Calculated properties

| compound | method | a-axis lattice constant [angstrom] | b-axis lattice constant [angstrom] | unit-cell parameter c [angstrom] |
|---|---|---|---|---|
| olivine-type Mg₂GeSe₄ | PBE0 | 13.517 | 7.862 | 6.329 |